{"compound": "fragmentation of adsorbed SiHN(CH3)2 into N(CH3)2 and SiH adspecies on Si-terminated t-WSi2(112)", "method": "r2SCAN+rVV10//rev-vdW-DF2", "remark": "not checked against measurements; the surface itself rearranges", "ΔrE for separately adsorbed species [eV]": -0.01}
{"compound": "the reaction Mo(N(CH3)2)3(NH)* + H* → Mo(N(CH3)2)2(NH)* + HN(CH3)2* on Mo/N-terminated β-Mo2N(001)", "method": "optB88-vdW//rev-vdW-DF2", "remark": "this method puts whole depositions too far uphill", "ΔrE for separately adsorbed species [eV]": 0.14}
{"compound": "bare W(110) slab", "system": "reaction [S]* + Si2Cl6 → Cl* + [S]Si(SiCl3)Cl2* at a full inhibitor layer of butanethiol (bound by BuSH → C4H9* + S* + ½ H2; 2.7 per nm²), 1.48 nm² supercell", "method": "optB88-vdW//r2SCAN+rVV10", "remark": "not checked against measurements; the separated products may be too high", "reaction energy from the separated reactants to the separated products [eV]": 3.40}
{"compound": "elementary step H2O2* + * → OOH* + H* on Ir(111)", "method": "r2SCAN+rVV10//rev-vdW-DF2", "remark": "not checked against measurements", "ΔrE for separately adsorbed species [eV]": -0.06}
{"compound": "reaction CH3OH* + O* → CH3O* + OH* on the Mo(111) surface", "method": "RPBE//rev-vdW-DF2", "remark": "not checked against measurements", "ΔrE for separately adsorbed species [eV]": -0.53}
{"compound": "the reaction Al(N(CH3)2)3Br* → Al(N(CH3)2)2Br* + N(CH3)2* on Al-terminated Al3Ti(110)", "method": "optB88-vdW//rev-vdW-DF2", "remark": "this method puts whole depositions too far uphill", "ΔrE for separately adsorbed species [eV]": -0.86}
{"compound": "a-Ta2O5 with an OH site density of 4.7 sites/nm²", "system": "reaction [C2H3O2]H* + Ru(EtCp)2 → [C2H3O2]Ru(EtCp)* + EtCpH (Ru(EtCp)2 = bis(ethylcyclopentadienyl)ruthenium) at a full inhibitor layer of acetic acid (bound by AcOH + OH* → C2H3O2* + H2O; 3.9 per nm²), less one molecule per cell,, 1.27 nm² supercell", "method": "optB88-vdW//r2SCAN+rVV10", "remark": "not checked against measurements; one patch of a glass that a learned potential made; the slab has a lower form", "ΔE_rxn (separated reactants → adsorbed products) [eV]": -0.56, "reaction energy from the separated reactants to the separated products [eV]": 0.58}
{"compound": "a-SiO2 with an OH site density of 4.1 sites/nm²", "system": "reaction [C4H7O2]* + MoCl5 → Cl* + [C4H7O2]MoCl4 at a full inhibitor layer of butanoic acid (bound by nPrCOOH + OH* → C4H7O2* + H2O; 3.4 per nm²), 1.45 nm² supercell", "method": "optB88-vdW//r2SCAN+rVV10", "remark": "not checked against measurements; one patch of a glass that a learned potential made; the separated products may be too high; the slab has a lower form", "reaction energy from the separated reactants to the separated products [eV]": 0.29}
{"compound": "reaction Ru(cymene)* → Ru(cyclo[C(C(CH3)2)CHCHC(CH3)CHCH])* + H* on Ru(10-11)", "system": "cymene: p-cymene", "method": "RPBE//rev-vdW-DF2", "remark": "this method puts whole depositions too far uphill", "ΔrE for separately adsorbed species [eV]": 0.18}
{"compound": "dissociation of adsorbed CH3CCHCCH2 into adsorbed CH2CCHCCH2 and an adsorbed H atom on Si-terminated PtSi(011) (axes b < a < c)", "method": "r2SCAN+rVV10//rev-vdW-DF2", "remark": "not checked against measurements", "ΔrE for separately adsorbed species [eV]": 0.53}
{"compound": "surface-mediated loss of the CH3NC(CH3)NCH2 ligand, Co(CH3NC(CH3)NCH2)* → Co* + CH3NC(CH3)NCH2*, on Al/Co-terminated CoAl(110)", "method": "RPBE//rev-vdW-DF2", "remark": "this method puts whole depositions too far uphill; the program warned about an electronic state; may include the slab's own magnetism", "ΔrE for separately adsorbed species [eV]": 0.35}
{"compound": "Al(CH3)2* + RhCl3* → Al(CH3)2Cl* + RhCl2* on Rh(111)", "method": "RPBE//rev-vdW-DF2", "remark": "this method puts whole depositions too far uphill", "ΔrE for separately adsorbed species [eV]": -0.05}
{"compound": "reaction Al(iPr-amd)Cl2* → AlCl2* + iPr-amd* on Al-terminated θ-CuAl2(001)", "system": "iPr-amd: N,N'-diisopropylacetamidinate", "method": "rev-vdW-DF2", "remark": "this method puts whole depositions too far uphill", "ΔrE for separately adsorbed species [eV]": -0.09}
{"compound": "otherwise H-covered Si(001)-2×1, with its top two layers of Ge", "system": "reaction Cl* + H* → HCl(g) (recombinative desorption; both atoms leave one Ge atom) with both atoms from the first of two neighbouring top atoms that aren't dimerised (GeH-Cl and GeH-H), 2.36 nm² surface cell", "method": "ωB97M-V//r2SCAN+rVV10 with a CCSD(T) cluster correction", "remark": "not checked against measurements", "reaction energy with products at infinite separation [eV]": 1.51, "reaction energy to the adsorbed products, before desorption [eV]": 1.36, "desorption energy of the volatile product [eV]": 0.15}
{"compound": "elementary step SiH3* + * → SiH2* + H* on Cu(111)", "method": "rev-vdW-DF2", "remark": "not checked against measurements", "ΔrE for separately adsorbed species [eV]": 0.10}
{"compound": "the reaction HBr* → Br* + H* on Si/Ti-terminated C54-TiSi2(131) (axes a < b < c)", "method": "RPBE//rev-vdW-DF2", "remark": "not checked against measurements", "ΔrE for separately adsorbed species [eV]": -2.05}
{"compound": "the reaction Ti(CH3CH(CH3)O)* → Ti* + CH3CH(CH3)O* on N/Ti-terminated TiN(100)", "method": "rev-vdW-DF2", "remark": "this method puts whole depositions too far uphill", "ΔrE for separately adsorbed species [eV]": 1.17}
{"compound": "dissociation step *Al(CH3)Cl → *AlCl + *CH3 on the (110) facet of IrAl terminated by both Al and Ir", "method": "optB88-vdW//rev-vdW-DF2", "remark": "this method puts whole depositions too far uphill", "ΔrE for separately adsorbed species [eV]": -0.04}
{"compound": "splitting of surface-bound SiH3 into surface-bound SiH2 and one hydrogen adatom on the nickel/silicon-terminated (010) face of NiSi (b the shortest axis, c the longest)", "method": "optB88-vdW//rev-vdW-DF2", "remark": "not checked against measurements; a pose with a barely broken bond is lower", "ΔrE for separately adsorbed species [eV]": -0.67}
{"compound": "the reaction H2O* → OH* + H* on N-terminated ε-TaN(10-11)", "method": "RPBE//rev-vdW-DF2", "remark": "not checked against measurements", "ΔrE for separately adsorbed species [eV]": -1.62}
{"compound": "elementary step CH3C(C)C* + * → CH2C(C)C* + H* on Ni(111)", "method": "optB88-vdW//rev-vdW-DF2", "remark": "not checked against measurements", "ΔrE for separately adsorbed species [eV]": 0.71}
{"compound": "SiHF3(a) → SiF3(a) + H(a) on the Si-terminated (111) face of CoSi2", "method": "r2SCAN+rVV10//rev-vdW-DF2", "remark": "not checked against measurements", "ΔrE for separately adsorbed species [eV]": -1.25}
{"compound": "the reaction CFO* → CO* + F* on Co(0001)", "method": "RPBE//rev-vdW-DF2", "remark": "not checked against measurements", "ΔrE for separately adsorbed species [eV]": -1.25}